DFT results

Rh-Co-Ni compound RhCo$_{2}$Ni (space group Pmm2), (001) biaxial strain, ε = +0.75% / PBEsol / volume: 11.5 A^3/atom
Ba3ZnP2O (space group P4/mmm) / PBEsol / volume: 30.1 A^3/atom
CaLaSn4 (space group F-43m) / PBEsol / volume: 27.8 A^3/atom
Ca3SbBrCl2 (space group P4/mmm) / PET-MAD-S 1.6+D3(BJ) (machine-learned potential) / volume: 30.2 A^3/atom
Fe$_{2}$Si$_{8}$As$_{3}$P$_{5}$ (space group P1), P1 atomic arrangement with 53% mixed pairs / r2SCAN / volume: 16.6 A^3/atom
CI2Se4 (space group Pna21), at 6 GPa / PET-OMat-S+D3(BJ) (machine-learned potential) / volume: 23.2 A^3/atom
NiAg7 (space group Fm-3m) / MACE-MPA-0 (machine-learned potential) / volume: 17.2 A^3/atom
Ca-Ir-In compound CaIrIn$_{2}$ (space group Cmcm) / PBEsol / volume: 21.9 A^3/atom